formula	space group	method	remark	result
BaYAgS3	#12	r²SCAN+rVV10	-	elastic constant C46 -2.7 GPa
Zn2NiIrO6	#14	r²SCAN+U	-	elastic constant C46 4.0 GPa
BaPd2AuP	#129	r²SCAN	elastically unstable	elastic constant C11 86.5 GPa; elastic constant C12 90.6 GPa; elastic constant C13 93.0 GPa; elastic constant C33 130 GPa; elastic constant C44 41.2 GPa; elastic constant C66 36.1 GPa
ZrNb5C6	C2/m	r²SCAN	-	elastic constant C44 231 GPa; elastic constant C55 232 GPa; elastic constant C66 203 GPa; elastic constant C15 -38.6 GPa; elastic constant C25 36.4 GPa; elastic constant C35 1.9 GPa